Calculated properties

compound  space group  method  result
Sr₂Au₃Al₄Sb  P4̄m2  r2SCAN  nearest neighbours (Au–Al) 2.51 Å; nearest neighbours (Al–Sb) 2.75 Å; nearest neighbours (Sr–Al) 3.42 Å
AgRhCl₄  C2/m  r²SCAN+rVV10  nearest neighbours (Rh–Cl) 2.35 Å; nearest neighbours (Ag–Cl) 2.70 Å
C₁₄H₁₈Cl₂N₆O₆  P1̄  r²SCAN+rVV10  nearest neighbours (H–N) 1.01 Å; nearest neighbours (H–O) 1.03 Å; nearest neighbours (C–H) 1.08 Å; nearest neighbours (C–O) 1.23 Å; nearest neighbours (C–N) 1.32 Å; nearest neighbours (C–Cl) 1.74 Å
Pd4Te3Br4  P-1  r²SCAN+rVV10  nearest neighbours (Pd–Br) 2.52 Å; nearest neighbours (Pd–Te) 2.53 Å
Sc₆RhAu₅  Cmmm  r2SCAN  nearest neighbours (Sc–Au) 2.80 Å; nearest neighbours (Sc–Rh) 2.85 Å
Ti₅Ga₂Sn₂  P2₁/c  r2SCAN  nearest neighbours (Ga–Ga) 2.54 Å; nearest neighbours (Ti–Ga) 2.54 Å; nearest neighbours (Ti–Sn) 2.70 Å
LiTbGe  P6̄2m  r2SCAN  nearest neighbours (Li–Ge) 2.69 Å; nearest neighbours (Tb–Ge) 2.99 Å
Ca₆Co₃FeO₁₂  C2  r²SCAN+U  nearest neighbours (Co–O) 1.90 Å; nearest neighbours (Fe–O) 2.05 Å; nearest neighbours (Ca–O) 2.32 Å